Calculations on K2PdSe4V (space group No. 70) with r²SCAN+rVV10 yield a plasma frequency of 1.40 eV, a rms Fermi velocity of 1.78 ×10⁵ m/s, a resistivity times mean free path of 56.1 ×10⁻¹⁶ Ω m², a lowest plasma frequency of 1.10 eV, a highest plasma frequency of 1.70 eV and a resistivity times mean free path along best axis of 36.9 ×10⁻¹⁶ Ω m².

With r²SCAN+rVV10 shifted to the HSE06 gap, we obtain for BaGa2GeS6 (space group No. 15) an onset of direct absorption at 1 per μm of 3.54 eV, a calculated onset above band gap of 0.37 eV, an onset of direct absorption at 10 per μm of 3.98 eV, a direct absorption at 589 nm of 0.00 per μm and an efficiency of an ideal solar cell 0.5 μm thick by direct absorption of 1.1 %.

Calculations on FeIr (space group No. 221) with r²SCAN yield a sizes of spin moments (with spin-orbit coupling, Fe) of 3.33 μB.

With r²SCAN, we obtain for Ga3Pd4SiSr2 (space group No. 115) an electrons per atom (filled shells, Si 3p) of 3.0 and a band centre from the Fermi level (filled shells, Si 3p) of -2.90 eV.

With r²SCAN, we obtain for MgZr5Rh6 (space group Immm) a unscreened plasma energy of free electrons of 3.98 eV, a least unscreened plasma energy over polarisations of 3.21 eV, a lowest plasmon of 12.40 eV, a sunlight absorbed by an opaque piece of 43 %, a daylight through a 10 nm film of 37 % and a width of hyperbolic range of 0.00 eV.

Calculations on GaGeMg2Sr (space group No. 107) with r²SCAN yield a unscreened plasma energy of free electrons of 4.10 eV, a least unscreened plasma energy over polarisations of 3.00 eV, a lowest plasmon of 12.48 eV, a plasmonic quality −ε1/ε2 at 633 nm of 0.08, a sunlight absorbed by an opaque piece of 48 % and a daylight through a 10 nm film of 27 %.

With r²SCAN+rVV10, we obtain for Ag2AuSe4Si (space group No. 121) a reflectance (450 nm) of 25 %, a reflectance (550 nm) of 26 %, a reflectance (633 nm) of 22 % and a reflectance (650 nm) of 21 %.

With r²SCAN+rVV10, we obtain for NaPb2LaSe4 (space group P2/m) a mean electron effective mass of 0.50 electron masses.

With r²SCAN+U, we obtain for Na3Mn2SbO6 (space group C2/m) a gap slope with pressure of 19.6 meV/GPa, a calculated gap slope with log volume of -1.95 eV, a calculated least direct gap slope with log volume of -1.96 eV, a log moment slope with log volume of 0.07 and a hydrostatic bulk modulus of 99.2 GPa.

Calculations on Bi2Hf3ZnZr3 (space group No. 189) with r²SCAN yield a permittivity at 633 nm (ε1) of 4.4 and a permittivity at 633 nm (ε2) of 20.

With r²SCAN, we obtain for Ag2Si4Y3 (space group No. 12) a volume of 20.2 Å³ per atom.

Calculations on Br3CsRbTl (space group No. 11) with r²SCAN+rVV10 yield a formation energy of -1.62 eV per atom.

With r²SCAN, we obtain for CaO6SrZr2 (space group No. 65) a field gradient Vzz (Sr) of 10.8 ×10²¹ V/m², a field gradient's asymmetry (Sr) of 0.60, a quadrupole coupling size (Sr) of 80.0 MHz, a highest NQR line (Sr) of 12.9 MHz, a field gradient Vzz (Ca) of 4.21 ×10²¹ V/m² and a field gradient's asymmetry (Ca) of 0.79.

Calculations on C4H8N4 (space group No. 14) with r²SCAN+rVV10 yield an electron mass (at 15° from [101]) of 1.6 m_e, an electron mass (along b) of 2.3 m_e and an electron mass (at 26° from [10−1]) of 3.7 m_e.

With HSE, we obtain for Zr4SiTe5 (space group C2/m) a calculated band gap with spin-orbit coupling of 0.00 eV.

Calculations on C18H14O4 (space group No. 2) with r²SCAN+rVV10 yield a nearest neighbours (C–H) of 1.08 Å, a nearest neighbours (C–O) of 1.22 Å and a nearest neighbours (C–C) of 1.37 Å.